HSE06 on r²SCAN geometries gives an O atom (bonded to 2 In, 1 Ga and 1 Zn; 3.34 Å from the defect) at an O vacancy (charge +2; the missing O was bonded to 3 In and 1 Zn; nearest metals In at 1.8 Å, Zn at 2.2 Å, In at 2.4 Å, In at 2.6 Å and Zn at 3.3 Å) in amorphous InGaZnO<sub>4</sub> cooled from the melt at 270 K/ps (remark: such values missed their lab check; a learned potential made the glass; includes a lasting rearrangement of the glass) a C_Q (e²qQ/h) of ¹⁷O of -1.81 MHz.
HSE06 on r²SCAN geometries gives an O atom (bonded to 3 In and 1 Ga; 3.07 Å from the defect) at an O vacancy holding two H (charge +2; as one H on metal and a hydroxyl; the missing O was bonded to 1 In and 2 Ga; nearest metals Ga at 1.8 Å, Ga at 1.9 Å, In at 2.4 Å, Ga at 3.4 Å and In at 3.8 Å) in amorphous In-Ga oxide (In:Ga = 1:1) (remark: such values missed their lab check; a learned potential made the glass; the sign means little, as η is near 1) a C_Q (e²qQ/h) of ¹⁷O of 2.36 MHz.